InGaSe2 [#187], substitutional germanium on the gallium site (GeGa), x_Ge = 12.5% by PBE+D3(BJ) (remark: doubtful: the moment doesn't fit the electron count, so bands are partly filled on this k-mesh) → total spin magnetic moment of the cell 0.666 μ_B, largest single-site spin moment (m_max) 0.082 μ_B
TiIrO4(010) [#65], t_film = 9.8 Å by PBE → E_surf 0.84 J/m²